Simulation summary

DFT-HSE06 gives the LaAl₃O₆ (001) surface (C2/c) (film thickness 5.4 Å) an electron affinity of 1.3 eV.
r2SCAN+D3(BJ) gives Al at the Ga position (Al_Ga) (next to 4 Sb) in Ga₇P₂As₂Sb₃ (P1) (substitution level 1/14) a substitution energy of 0.0 eV.
DFT-PBEsol predicts that the copper germanium sulphide (100) surface (Imm2) (film thickness 5.6 Å) has a work function of 5.2 eV.
DFT-PBEsol predicts that the L12-ordered CoPt₃ (111) surface (film thickness 8.8 Å) has a magnetic moment of 0.7 μB per atom.